{"formula": "CsLiMgS2", "sg": "I-4m2", "case": "(100) surface, 6.2 Å film", "xc": "SCAN+rVV10", "EA [eV]": 2.5}
{"formula": "Rh6CoPt2 intermetallic", "case": "(100) surface slab, about 11 Å thick, orientation given in the ordered crystal's axes, with ruthenium in place of the outermost rhodium", "xc": "HISS", "total magnetic moment per atom [μ_B/atom]": 1.1}
{"formula": "ScIn2S4", "sg": "Imma", "case": "Ga substituting for In (4-fold site), 1 in 8", "xc": "AM05", "substitutional energy [eV]": -0.1}
{"formula": "strontium indium tin oxide (SrIn2SnO6)", "sg": "R3", "case": "Ba(Sr) defect, substituted fraction x = 1/4", "xc": "optB88-vdW", "remark": "doubtful: it includes the strain energy of another functional's geometry", "substitutional energy [eV]": 0.6}